Simulation summary

Formula, Space group, System, Method, Remark, Result
2H-WSe2 (P63/mmc) substitutionally doped with phosphorus to 6.7×10²⁰ cm⁻³ (2.08% of the selenium sites), -, "bulk layered structure, periodically repeated neutral impurities, r2SCAN+rVV10 lattice of the pure host, spin-orbit coupling not included", TASK on r2SCAN+rVV10 geometries, not checked against measurements, "undoped-host energy of the conduction valley 0.25 of the way from K toward H, measured from the CBM 0.096 eV; Δ(E_valley − E_CBM) on doping for the conduction valley at fraction 0.25 from K toward H -0.021 eV; depth of the K hole valley below the top of the valence band in the undoped host 0.222 eV; change upon doping in how far the K valence valley lies below the VBM 0.055 eV"
(111) face of bare nickel, -, "ordered monolayer of the thiol C12H23F3S (R-SH → RS* + ½ H2, R = 12,12,12-trifluorododecyl), Γ = 4.81 molecules nm⁻², 1/cell", rev-vdW-DF2, this kind of calculation missed its lab check, "adlayer thickness from the outermost atom of the uncoated surface to that of the adsorbates, disregarding hydrogen 15.8 Å"
bond scission in adsorbed SiHCl3 yielding SiHCl2* + Cl* on the Ni/Si termination of NiSi(010) (Miller indices for b < a < c), -, -, harmonic transition-state theory on rev-vdW-DF2, this method missed its lab check on barriers, "200 °C forward rate constant, log10(k/s⁻¹) 10.0; 300 °C forward rate constant, log10(k/s⁻¹) 10.5; 400 °C forward rate constant, log10(k/s⁻¹) 10.8; log10 of the reverse rate constant in s⁻¹ at 300 °C, per site at unit coverages 4.9; log10 of the reaction probability per incident gas molecule at 300 °C 0.0"
V_O with added N near the a-Al2O3/a-InGaZn4O7 interface, -, 0.2 Å into the a-InGaZn4O7 from interface 2, r2SCAN meta-GGA, one site in one model; a lower structure may be missing; includes a wider rearrangement of the stack; not checked against measurements, "N binding energy at fixed charge state q = +2 (free-atom reference, positive = bound) 3.02 eV; Eb(N) at EF = EV of a-InGaZn4O7 (vs. free N atom, Eb > 0 means bound) 4.13 eV; binding energy Eb referenced to an isolated N atom, positive for a bound state, for the Fermi level at the middle of the amorphous InGaZn4O7 band gap 3.47 eV"
O vacancy near the interface of amorphous Al2O3 on monolayer MoS2, -, "distance to interface 2 = 5.3 Å, in a-Al2O3, Al coordination number 3", HSE06+D3(BJ), one site in one model; one charge is only metastable; a nearby site is lower; a lower state of another sort isn't counted; not converged with the cell's size; a lower structure may be missing; this method missed its lab check; includes rebonding, "vertical transition level εv(+1 → +2) above the monolayer MoS2 valence band maximum 0.55 eV; E(q = +2, geometry of q = +1) − E(q = +2, relaxed geometry) 2.87 eV; mass-weighted displacement ΔQ between charge states +2 and +1 6.3 amu^½ Å"
inward B diffusion step at the Ti5Si3(0001) surface terminated by Si and Ti, -, "2.1 B nm⁻², initial state: lowest-energy site ≤ 2.15 Å deep, final state: lowest-energy site 2.15–4.3 Å deep", RPBE on rescaled rev-vdW-DF2 geometries, not checked against measurements, overall activation energy (no ZPE) 3.42 eV
"molybdenum-doped c-SrTiO3 (Pm-3m) (Mo on 12.5% of Ti sites, 2.1×10²¹ Mo atoms per cm³)", -, "neutral dopants arranged periodically, fixed undoped r2SCAN cell, without spin-orbit interaction", TASK on r2SCAN geometries, not checked against measurements; its carriers are neither clearly free nor bound, "calculated band centre of the majority-spin Mo d impurity band in the band gap above the VBM 2.48 eV; calculated bottom of the majority-spin Mo d level in the gap, above the valence band edge 2.02 eV; calculated top of the majority-spin Mo d level in the gap above the valence band edge 2.73 eV; occupation of the in-gap Mo d level in the majority-spin channel 63 %; fraction on Mo of the majority-spin Mo d level in the gap 61 %"
gaseous Si(allyl)(OMe)3⁺, -, "doublet, cation of: (allyl)trimethoxysilane", ωB97X-D3(BJ), -, distance from the Si centre to the nearest ligand C atom 2.027 Å; longest center-to-ligand Si–C distance 3.423 Å; distance from the Si centre to the nearest ligand O atom 1.597 Å; longest center-to-ligand Si–O distance 1.610 Å; minimum O-Si-O angle 112 deg; θ_max(O–Si–O) 117 deg
Ru (ruthenium metal), P63/mmc, "cleavage along a (0001) plane doped with Nb at Ru sites, Nb areal density 3.95 nm⁻², i.e. 1 per 4 in-plane primitive cells, uncharged cell, interlayer spacing 2.13 Å at the cut", RPBE on rescaled r2SCAN geometries, the same calculation in r2SCAN missed its lab check, "change in relaxed ideal work of fracture per Nb atom (energy at the new surface minus that in the bulk, negative if embrittling) -0.13 eV; relative change in relaxed W_sep vs. the pure crystal -1.6 %"
gaseous SnF4(thf), -, name: tetrafluoro(tetrahydrofuran)tin, binary-encounter-Bethe (BEB) theory on G0W0 levels//ωB97X-D3(BJ), not checked against measurements, total electron impact ionisation cross-section at 15 eV 0.564 Å²; total electron impact ionisation cross-section at 20 eV 3.92 Å²; total electron impact ionisation cross-section at 30 eV 10.1 Å²; total electron impact ionisation cross-section at 50 eV 16.3 Å²; total electron impact ionisation cross-section at 70 eV 18.4 Å²; total electron impact ionisation cross-section at 100 eV 18.9 Å²
a-Al2O3/β-Ga2O3(-201), -, Ga atom (bonded to 3 O at 1.88 to 2.08 Å and 1 Ga at 2.61 Å; 1.5 Å from the defect's centre; 0.7 Å into the β-Ga2O3 from the interface) at an O vacancy (charge 0; 0.8 Å into the β-Ga2O3 from the interface) in a stack, HSE06 ΔSCF, atoms' shifts narrowly missed their lab check; one small model of the interface; the glass has partly ordered, Ga 2p binding-energy shift (ΔEB) with respect to the average line in the β-Ga2O3 without the defect -0.64 eV
an extra Zn atom in amorphous Zr41Si11N48, -, "relaxed from the largest voids, mean over sites", PBEsol on r2SCAN geometries, not checked against measurements; a learned potential made the glass; the glass settled further at some sites, solution energy relative to bulk Zn 0.41 eV